Formula & Symmetry & System & Method & Remark & E$_{surf}$ [J/m2] \\
\hline
(1 0 1) tetragonal Zr$_{3}$Te surface & I$\bar{4}$ & - & r2SCAN & - & 1.27 \\
(1 5 0) tetragonal Hf$_{3}$P surface & I$\bar{4}$ & - & r2SCAN & - & 2.08 \\
(1 1 1) orthorhombic PaNi$_{2}$OsBe$_{2}$ surface & Cmmm & no spin & r2SCAN & - & 2.41 \\
CsK2YNb2O8 & P-3m1 & (0001) surface & r2SCAN & - & 0.40 \\
(11$\bar{2}$1) hexagonal YMgIr surface & P$\bar{6}$2m & - & r2SCAN & - & 1.24 \\
(1 1 0) tetragonal BeZnGa$_{4}$SnGeP$_{8}$ surface & P$\bar{4}$2$_{1}$m & - & r2SCAN & may be polar & 1.07 \\
(01$\bar{1}$2) rhombohedral Pt$_{3}$InSn surface & R$\bar{3}$m & - & r2SCAN & - & 1.12 \\
(11$\bar{2}$4) trigonal Zn$_{2}$Cr$_{7}$Se$_{3}$S$_{6}$ surface & P$\bar{3}$1m & - & r2SCAN & - & 0.69 \\
FeB-type YPt & Pnma & (102) surface & r2SCAN & - & 1.28 \\
(0 0 1) monoclinic Lu$_{2}$HfTi$_{3}$Ga$_{3}$N$_{3}$ surface & Cm & - & r2SCAN & - & 2.03 \\
(0 1 0) orthorhombic CoNi surface & Pbcm & - & r2SCAN & - & 2.31 \\
(1 1 2) tetragonal Ir$_{4}$Be$_{3}$Si surface & I4/mmm & - & r2SCAN & - & 2.75 \\